Computed values

According to PBEsol on HSE06 geometries, Ga on Sn's site next to In on Sn's site in rutile SnO2 [P42/mnm] (charge -1, spin 1/2, about Cs symmetry, nucleus: Ga with 6 O at 1.91 to 2.13 Å, part of the defect, 2.13 Å from the atom with the most spin) (remark: the isotropic part lacks core polarization) has a gallium-69 contact hyperfine constant of -43.8 MHz and a dipolar hyperfine coupling T(⁶⁹Ga) (A∥ = A_iso + 2T) of 0.32 MHz.
At the hybrid DFT (HSE06) level, an O vacancy near the interface of HfO2/SiO2 on Si0.75Ge0.25(001) strained to Si (2.8 Å into the amorphous SiO2 from interface 1, the upper (001) face of Si0.75Ge0.25 against SiO2, at a site bonded to 2 Si, Fermi level at the VBM of Si0.75Ge0.25, against O2 molecules) (remark: one site in one model; not checked against measurements) shows a ΔEf, charge state 0 of 6.18 eV.
At the HISS level, a niobium atom occupying a gallium lattice site (Nb_{Ga}) in GaP (spin magnetic moments of 1 and 2 μB in charge states +1 and 0, respectively) (remark: this method missed its lab check) shows a (1+/0) defect level above the top of the valence band of 0.57 eV and a (1+/0) defect level below the bottom of the conduction band of 1.98 eV.
According to binary-encounter-Bethe (BEB) theory on G0W0 levels//ωB97X-D3(BJ), gaseous NF (name: nitrogen monofluoride) (remark: not checked against measurements) has a total electron impact ionisation cross-section at 15 eV of 0.104 Å², a total electron impact ionisation cross-section at 20 eV of 0.425 Å², a total electron impact ionisation cross-section at 30 eV of 1.28 Å², a total electron impact ionisation cross-section at 50 eV of 2.24 Å², a total electron impact ionisation cross-section at 70 eV of 2.64 Å² and a total electron impact ionisation cross-section at 100 eV of 2.82 Å².
At the LAK ΔSCF on r²SCAN geometries level, a Ga atom (neighbours O at 1.83, 1.88 and 1.96 Å; H at 1.54 Å; nearest metal Ga at 2.81 Å; 1.54 Å from the defect) at interstitial H (charge -1; as H on metal; nearest metals Ga at 1.5 Å, Ga at 2.6 Å, Ga at 2.6 Å, In at 2.9 Å and Zn at 3.2 Å) in amorphous In-Ga-Zn oxide (In:Ga:Zn = 1:4:1) (remark: not checked against measurements; a learned potential made the glass; usually not the lowest form at this charge; includes a lasting rearrangement of the glass; without the cell's charged background, about 0.2 eV higher per unit of positive charge) shows a Ga 2p chemical shift in binding energy, referenced to the average of all Ga sites in the defect-free film of -0.08 eV.
At the r²SCAN+rVV10 level, the reaction Cu* + Cl* + Hacnac(g) → Cu(acnac)* + HCl(g) (acnac = 4-iminopent-2-en-2-olate) at a top Cu atom (originally bonded to 3 Cl) on CuCl(110) (1.60 nm² cell) (remark: not checked against measurements; the whole slab distorted, so it may not be the real surface) shows an energy of reaction for ligand uptake of 0.32 eV.
At the HSE06 on r²SCAN geometries level, an O atom (bonded to 3 In at 2.08 to 2.21 Å) in amorphous In-Ga-Zn-O (In:Ga:Zn = 3:2:1) (pristine structure from quench run 4) (remark: such values missed their lab check; a learned potential made the glass) shows a ¹⁷O NMR quadrupolar coupling parameter C_Q of 5.75 MHz.
According to HSE06 + one-dimensional multiphonon theory, the silicon–zinc complex (Si_{Ga}–Zn_{Ga}) in ZnGaInO4 [P2/m] (ordered cation arrangement, net magnetization 1 μB (q = +1), 0 μB (q = 0)) (remark: other routes probably dominate; such values missed their lab check badly, and real capture can be far faster) has a direct NMP electron capture cross section, 300 K, charge state +1 of 8.4e-22 cm², a direct NMP electron capture cross section, 150 K, charge state +1 of 2.6e-23 cm², a direct NMP electron capture cross section, 450 K, charge state +1 of 1.1e-20 cm², a Cn (300 K, direct multiphonon capture, defect charge q = +1 before capture) of 2e-14 cm³/s and a local Arrhenius activation energy of the electron-capture cross-section σn at about 300 K, trap charge +1 before capture of 0.16 eV.
At the r²SCAN+rVV10 on rescaled rev-vdW-DF2 geometries level, fluorine diffusion from below toward the Pd(111) surface (the most weakly bound atom of an adsorbed layer of 5.0 F atoms/nm² (3 per cell), with the others left on the surface, from its most stable site 2.15 to 4.3 Å deep to that on the surface) (remark: not checked against measurements; a host atom moved far off its site; the saddle leads to a state with a displaced host atom) shows an overall barrier height excluding zero-point energy of 0.81 eV.
According to transition-state theory with Eckart tunneling on PW6B95-D3(BJ)//ωB97X-D3(BJ), the gas-phase oxidative addition WCp2 + CH3OH → WH(CH3O)Cp2 (remark: the same calculation in ωB97M-V missed its lab check on rates; needs a change of spin, so may be far slower; another path, which needs no crossing of spins, may set the rate; may be far slower at low pressure; strong spin-orbit coupling is left out) has a base-10 logarithm of the bimolecular rate constant in cm³ molecule⁻¹ s⁻¹ for the singlet path at 100 °C in the high-pressure limit of -16.5, a base-10 logarithm of the bimolecular rate constant in cm³ molecule⁻¹ s⁻¹ for the singlet path at 200 °C in the high-pressure limit of -16.2, a base-10 logarithm of the bimolecular rate constant in cm³ molecule⁻¹ s⁻¹ for the singlet path at 300 °C in the high-pressure limit of -15.9 and a base-10 logarithm of the bimolecular rate constant in cm³ molecule⁻¹ s⁻¹ for the singlet path at 400 °C in the high-pressure limit of -15.6.
At the optB86b-vdW on r²SCAN geometries level, interstitial gold (Au_{i}) in Nb4N3 [I4/mmm] (remark: not checked against measurements) shows a heat of solution of Au from bulk gold of 4.96 eV.
At the RPBE//rev-vdW-DF2 level, AlHI on the (001) face of Al/Cu-terminated η2-CuAl in the b < c < a setting (remark: the same calculation in rev-vdW-DF2 missed its lab check) shows a formation energy relative to Al(s) and HI(g) of -1.42 eV.
At the optB88-vdW//rev-vdW-DF2 level, the reaction O2* → 2 O* on Ir(211) precovered with 1.6 (MeCp) per nm² (1.82 nm² cell) (remark: not checked against measurements; an adsorbed state may be short-lived) shows a reaction energy at infinite separation of the adsorbed species of -2.64 eV.
According to rev-vdW-DF2 on r²SCAN+rVV10 geometries, the reaction Sn-O + NH3 → Sn-NH2 + H-O of one molecule with one Sn-O bond in a-ZnSnO3 (scission of one typical 2.04 Å bond, first shell of attacked Sn: 6 O, of departing O: 2 Sn + 1 Zn, O-centered angles involving this bond 127° and 128°) (remark: barely checked against measurements; a learned potential made the glass; other bonds change too; probably about 0.2 eV too low, to judge by coupled cluster on molecules; the search is unsure in glasses with a metal; includes the molecule's move from another atom, where it may react more easily; a higher saddle may lie on the way) has an activation energy relative to the molecule's lowest-energy state next to the bond of 1.19 eV.
At the RPBE on r²SCAN geometries level, Zr_Ru substitutional defect in amorphous Ru50Zr50 (averaged over sites) (remark: the same calculation in r2SCAN missed its lab check; a learned potential made the glass; only 1 site gave a value; sites were chosen for an easy hop of the host's atom) shows an activation energy offset from ruthenium self-diffusion by vacancy hopping (migration energy difference minus vacancy binding energy) of -0.21 eV.
According to DFT-PBEsol, adsorbed atomic B on the (111) surface of Cu [Fm-3m] (unreconstructed, with the A step (close-packed, with a square microfacet), on the vicinal (557) surface with terraces 12.4 Å wide, one B per 7.6 Å of step, with B in the terrace's middle, in an fcc hollow, bonded to 3 Cu of the terrace) (remark: not checked against measurements) has an E − E(most stable terrace site) of 0.00 eV.